DFT results

1. Sc3IrIn3Si2 (P-62m): DFT-r2SCAN minimum indium–silicon bond distance d_min 2.65 Å, minimum iridium–indium bond distance d_min 2.73 Å, minimum scandium–iridium bond distance d_min 2.82 Å
2. W4FeIr5 (P4/mmm): DFT-r2SCAN minimum iron–iridium bond distance d_min 2.63 Å, minimum tungsten–iridium bond distance d_min 2.73 Å
3. SrAlSb (Pnma): r²SCAN+rVV10 shortest Al–Al distance 2.73 Å, minimum aluminum–antimony bond distance d_min 2.76 Å, minimum strontium–antimony bond distance d_min 3.26 Å
4. CoSn (P63/mmc): DFT-r2SCAN shortest Co–Co distance 2.41 Å, minimum cobalt–tin bond distance d_min 2.64 Å